Computed values

With HSE, we obtain for an amorphous Al2O3 layer between (001)-oriented TiN electrodes with an added O coverage of 5.2 nm⁻² (heterointerface 2) (remark: one small model of the interface; this method failed its lab check) an electron barrier height Φ_B,n at the electrode/oxide interface of 2.23 eV.

With LAK, we obtain for a stack of monoclinic HfO2(010) between W(110) electrodes with 5.6 more O per nm² (interface 1) (remark: one small model of the interface; the same calculation in HSE06 failed its lab check) an electron barrier height Φ_B,n at the electrode/oxide interface of 1.19 eV.

Calculations on a stack of monoclinic HfO2(010) between TiN(001) electrodes with 7.5 more O per nm² (interface 1) with LAK (remark: one small model of the interface; the same calculation in HSE06 failed its lab check) yield an electron barrier height Φ_B,n at the electrode/oxide interface of 2.04 eV.

With r²SCAN, we obtain for a stack of amorphous HfO2 between TaN(001) electrodes with 4.8 more O per nm² (interface 2) (remark: one small model of the interface; the same calculation in HSE06 failed its lab check) an electron barrier height Φ_B,n at the electrode/oxide interface of 1.14 eV.

With HSE, we obtain for a Mo(110)/a-Al2O3/Mo(110) stack with 6.2 additional O atoms per nm² (heterointerface 2) (remark: one small model of the interface; this method failed its lab check) an electron barrier height Φ_B,n at the electrode/oxide interface of 1.72 eV.

With HSE, we obtain for a stack of amorphous ZrO2 between TiN(001) electrodes with 5.2 more O per nm² (interface 2) (remark: one small model of the interface; this method failed its lab check) an electron barrier height Φ_B,n at the electrode/oxide interface of 1.95 eV.

With r²SCAN, we obtain for an amorphous SiO2 layer between (001)-oriented TaN electrodes with an added O coverage of 4.0 nm⁻² (heterointerface 2) (remark: one small model of the interface; the same calculation in HSE06 failed its lab check) an electron barrier height Φ_B,n at the electrode/oxide interface of 2.95 eV.

With r²SCAN, we obtain for a stack of orthorhombic Hf0.5Zr0.5O2 between W(001) electrodes with 6.0 more O per nm² (heterointerface 2) (remark: one small model of the interface; the same calculation in HSE06 failed its lab check) an electron barrier height Φ_B,n at the electrode/oxide interface of 1.69 eV.